DFT results

crystal, system, method, mean length of the stretching bonds [Å]
"hydroxylated α-cristobalite SiO₂(101) (single silanols, 4.9 OH/nm²)", "band of the Si-O stretch of OH bonded to Si (mixed with the bend of OH bonded to Si; motion of the slab's own bonds; the lower in wavenumber of 2 such; one mode per cell) at the reacting site before the step Zr-O-H* + HfCl4 → Zr-O-HfCl3* + HCl (earlier: ZrCl4 binds at O-H and loses Cl as HCl, then H2O replaces the grafted group's Cl with OH, releasing HCl (three times)), 1.6 nm² cell", rev-vdW-DF2, 1.641